Computed values

beta-silicon nitride, arsenic-for-silicon substitution, total magnetization (μB): 0 for q = +1, 1 for q = 0
functional: r2SCAN
remark: one charge is never the lowest (negative U); such barriers missed their lab check, and real ones can be far lower
classical capture barrier from the configuration-coordinate curves (electron capture at charge +1): 0.23 eV
Marcus capture barrier (electron capture at charge +1): 0.07 eV
classical capture barrier from the configuration-coordinate curves (hole capture at charge 0): 0.42 eV
Marcus capture barrier (hole capture at charge 0): 0.36 eV

c-silicon, tungsten at a substitutional site, total magnetization (μB): 2 for q = 0, 1 for q = -1
functional: HISS
remark: such barriers missed their lab check, and real ones can be far lower
classical capture barrier from the configuration-coordinate curves (electron capture at charge 0): 0.01 eV
Marcus capture barrier (electron capture at charge 0): 0.01 eV

alpha-quartz silica, interstitial sodium atom, M_tot = 1 μ_B at q = 0, M_tot = 0 μ_B at q = -1, metastable state at q = -1
functional: HISS
remark: one charge is never the lowest (negative U); one vibration describes it poorly; such barriers missed their lab check, and real ones can be far lower
classical capture barrier from the configuration-coordinate curves (electron capture at charge 0): 0.15 eV
Marcus capture barrier (electron capture at charge 0): 0.17 eV
Marcus capture barrier (hole capture at charge -1): 1.72 eV

4H-silicon carbide, molybdenum-for-silicon substitution, Si(k) site, total magnetization 0 μ_B (q = +2) and 1 μ_B (q = +1)
functional: HISS
remark: such barriers missed their lab check, and real ones can be far lower
classical capture barrier from the configuration-coordinate curves (hole capture at charge +1): 0.03 eV
Marcus capture barrier (hole capture at charge +1): 0.03 eV

baddeleyite-type hafnia, scandium–hydrogen defect pair (Sc_Hf–Hᵢ), total magnetization (μB): 1 for q = -1, 0 for q = -2
functional: HSE06
remark: one charge is never the lowest (negative U); the pair isn't bound at some charges; one vibration describes it poorly; from an extrapolated curve; such barriers missed their lab check, and real ones can be far lower
classical capture barrier from the configuration-coordinate curves (electron capture at charge -1): 0.24 eV
Marcus capture barrier (electron capture at charge -1): 0.00 eV

α-germanium, ruthenium at a substitutional site, total magnetization (μB): 0 for q = 0, 1 for q = -1
functional: r2SCAN
remark: one charge would lose its carrier to a band; depends on the cell's size; such barriers missed their lab check, and real ones can be far lower
classical capture barrier from the configuration-coordinate curves (electron capture at charge 0): 0.15 eV
Marcus capture barrier (electron capture at charge 0): 0.17 eV

α-aluminum oxide [R3̄c], interstitial carbon atom, total magnetization (μB): 1 for q = -1, 0 for q = -2
functional: DD-r²SCAN
remark: such barriers missed their lab check, and real ones can be far lower
classical capture barrier from the configuration-coordinate curves (electron capture at charge -1): 0.30 eV
Marcus capture barrier (electron capture at charge -1): 0.29 eV

monoclinic zirconium dioxide, interstitial fluorine atom, M_tot = 1 μ_B at q = 0, M_tot = 0 μ_B at q = -1, metastable state at q = 0
functional: r2SCAN
remark: the host also self-traps holes; from an extrapolated curve; such barriers missed their lab check, and real ones can be far lower
classical capture barrier from the configuration-coordinate curves (hole capture at charge -1): 0.08 eV
Marcus capture barrier (hole capture at charge -1): 0.10 eV

beta-gallium(III) oxide, interstitial nitrogen atom, total magnetization (μB): 1 for q = +4, 0 for q = +3
functional: HSE06
remark: the same atoms are lower as another defect; the host also self-traps holes; such barriers missed their lab check, and real ones can be far lower
classical capture barrier from the configuration-coordinate curves (hole capture at charge +3): 0.28 eV